At the SG4 level, CdMgSeTe (space group R3m) shows a ΔEf of -0.69 eV/atom. At the PET-OMat-S (machine-learned potential) level, Rb2UBr6 (space group #225) shows a ΔEf of -1.73 eV/atom. According to HSE06, Cu3NbS4 (space group #121) has a ΔEf of -0.64 eV/atom. According to PBEsol, MnBAsO (space group #26) has a ΔEf of -0.65 eV/atom. According to HSE06, MgCu2Zn3Si2 (space group #156) (remark: doubtful: it includes the strain energy of another functional's geometry) has a ΔEf of 0.09 eV/atom. At the LAK level, Ag2CuPO4 (space group #1) (remark: doubtful: it includes the strain energy of another functional's geometry) shows a ΔEf of -1.41 eV/atom. According to revTPSS, Ca2Ag2Bi2Se3S3 (space group #6) (remark: doubtful: it includes the strain energy of another functional's geometry) has a ΔEf of -0.86 eV/atom. At the PBEsol level, Gd2CuO4 (space group #139) shows a ΔEf of -2.75 eV/atom. According to MACE-MPA-0 (machine-learned potential), Mg7Se5Te2 (space group #160) has a ΔEf of -1.14 eV/atom. At the r2SCAN-L level, Sn3S2Se2Te2 (space group #164) (P3m1 order with 17% unlike pairs) (remark: doubtful: it includes the strain energy of another functional's geometry) shows a ΔEf of -0.29 eV/atom. According to r2SCAN, Ga3Al2SbN3As3 (space group #157) has a ΔEf of -0.08 eV/atom. According to LDA, MgCu2Zn3O6 (space group #157) (remark: doubtful: it includes the strain energy of another functional's geometry) has a ΔEf of -1.53 eV/atom. According to MS2, Mg6Ni2Ag (space group P-3m1) (remark: doubtful: it includes the strain energy of another functional's geometry) has a ΔEf of -0.02 eV/atom. According to PET-OMat-S (machine-learned potential), GaAl4N2P3 (space group #160) has a ΔEf of -0.53 eV/atom. According to TM, Mo3S2Te4 (space group P3m1) (remark: doubtful: it includes the strain energy of another functional's geometry) has a ΔEf of -0.34 eV/atom. At the PBEsol level, Sr3PtAl2InSi2 (space group Amm2) shows a ΔEf of -0.54 eV/atom. At the r2SCAN level, TiNbRu3Al3 (space group #25) shows a ΔEf of -0.45 eV/atom. At the PBEsol level, MnNi5Ga4 (space group #123) shows a ΔEf of -0.34 eV/atom. According to HSE06, Nb2Rh2InSb (space group I-42d) has a ΔEf of -0.64 eV/atom. According to HSE06, BaIr2Ga5 (space group #71) (remark: doubtful: it includes the strain energy of another functional's geometry) has a ΔEf of -0.59 eV/atom. According to PET-OMAD-S (machine-learned potential), MgHg3S4 (space group C2/m) has a ΔEf of -0.41 eV/atom. At the HSE06 level, Pd2Au2Al (space group #139) (remark: doubtful: it includes the strain energy of another functional's geometry) shows a ΔEf of -0.60 eV/atom. In the lab, HgWO4 (C2/c) shows a formation enthalpy of -937 kJ/mol (298 K). At the r2SCAN level, HgWO4 (space group C2/c) shows a ΔEf of -1.65 eV/atom. According to PBEsol, Sr8AuN4 (space group #166) has a ΔEf of -0.65 eV/atom.